Within GGA-PBEsol, the (101) surface of Mg3PtAu2 (space group P4/mmm) (6.0 Å film) is found to have a theoretical Eg of 0.0 eV. Within MS-B86bl, a Cu-on-Ni substitution in rhombohedral Ir₄Ni (space group R3̄m) (1 out of 7) is found to have a D(E) averaged from about 0.4 eV below to about 0.4 eV above EF of 1.028 states/eV per atom. Within PET-OMAD-S (machine-learned potential), a neutral Ga antisite on the Ag site (site 2 of 4) in tetragonal Sr₂Ag₅Ga₃ (space group P4̄m2) (30-atom supercell, referenced to the pure elements) is found to have an E_f of -0.4 eV. Within LDA, monoclinic Ga₃Al₃SbP₂As₃ (space group Cm) is found to have a volume of 23 Å^3/atom. Within r²SCAN, the (100) surface of IrIn5 (space group I4/mcm) (3.5 Å film) is found to have a surface energy per unit area of 0.7 J m⁻². The (001) surface of CsAu2F7 (space group C2/c) (9.4 Å film) was studied in HISS+SOC (remark: doubtful: it includes the strain energy of another functional's geometry), where its surface energy per unit area equals 0.1 J m⁻². ScCuOS (space group P4/nmm) was studied in r²SCAN, where its elastic stiffness coefficient c13 equals 66.14 GPa, its elastic stiffness coefficient c33 equals 151.9 GPa, its elastic stiffness coefficient c44 equals 7.72 GPa, its νH equals 0.378, its speed of sound (longitudinal, polycrystalline) equals 5.560 km/s and its shear sound speed (polycrystalline) equals 2.461 km/s. the (110) tetragonal NbPt₃Al₂ surface (space group P4/mmm) (t_film = 8.0 Å) was studied in HSE06, where its D(E) averaged from about 0.2 eV below to about 0.2 eV above EF equals 0.461 states/eV per atom. Within r²SCAN, Zr6CuGe2 (space group P-62m) is found to have a formation energy of -0.5 eV atom⁻¹. A Cl-on-F substitution (next to 1 Ga) in orthorhombic MgAg₂GaF₇ (space group Imma) (1 out of 28) was studied in HSE06, where its unit cell dimension a equals 7.329 Å, its lattice parameter b equals 10.35 Å, its cell length c equals 7.874 Å, its mean separation between the doped site and its nearest neighbour (NN) equals 2.394 Å and its ΔV/V (per-atom volumes) equals 2.244 %. Within optB88-vdW, Sn2BiSbSe6 (space group R3) is found to have a formation energy of -0.3 eV atom⁻¹. Within r²SCAN, a neutral Al vacancy (14-fold site) in NdFe4Al8 (space group I4/mmm) (26-atom cell, from the pure elements) (remark: doubtful: it includes the strain energy of another functional's geometry) is found to have an E_f of 2.3 eV. The (10-10) surface of Y3PBi2 (space group P-3m1) (3.6 Å film) was studied in GGA-PBEsol, where its surface energy per unit area equals 1.2 J m⁻². Within r²SCAN, tetragonal Mg₅PbNb₂Ir₈ (space group P4/mmm) (long dopant–dopant distance) (remark: doubtful: the average over energy may be far from the value at the Fermi level itself, and can even change the other way) is found to have a D(E) averaged from about 0.4 eV below to about 0.4 eV above EF of 0.374 states/eV per atom. Within HSE06, hexagonal ScCu₂Al₃ (space group P6/mmm) is found to have a D(E) averaged from about 0.4 eV below to about 0.4 eV above EF of 0.201 states/eV per atom. A Pb-on-Sb substitution (site 3 of 3) in orthorhombic La₄Ni₃Sb₈ (space group Fmm2) (1 out of 16) was studied in GGA-PBEsol, where its ΔE_sub equals 1.1 eV. Within HSE06, the (100) tetragonal BaSn₂Ge₂ surface (space group I4/mmm) (t_film = 9.8 Å) (remark: doubtful: it includes the strain energy of another functional's geometry) is found to have a surface energy per unit area of 0.3 J m⁻². A neutral N vacancy in AgNCO (space group Cmcm) (32-atom cell) was studied in LDA (remark: doubtful: the moment doesn't fit the electron count, so bands are partly filled on this k-mesh), where its net spin magnetization integrated over the cell equals 0.622 μB and its largest on-site spin moment equals 0.159 μB. Within r2SCAN+rVV10, the (001) tetragonal Au₂Cu surface (space group I4/mmm) (t_film = 11.4 Å) (remark: doubtful: it includes the strain energy of another functional's geometry) is found to have a surface energy per unit area of 1.1 J m⁻². Within HSEsol, a 2D sheet of rhombohedral LaH₂I (space group R3̄m) (2-layer stack) is found to have a theoretical Eg of 2.9 eV. Within r²SCAN, the (100) tetragonal MnPdP surface (space group P4/nmm) (t_film = 9.1 Å) is found to have a total magnetic moment per atom of 1.0 μB/atom. the (001) orthorhombic AgCuF₃ surface (space group Pnma) (t_film = 11.0 Å) was studied in r²SCAN, where its largest on-site spin moment equals 0.784 μB. Within PET-OMat-S (machine-learned potential), a Ga-on-Sn substitution (site 2 of 2) in tetragonal CaLaRu₂Sn₂ (space group P4mm) (1 out of 8) is found to have a ΔE_sub of 0.2 eV. the (110) cubic HfPdAgIn surface (space group F4̄3m) (t_film = 11.6 Å) was studied in r2SCAN+rVV10, where its surface energy per unit area equals 1.7 J m⁻².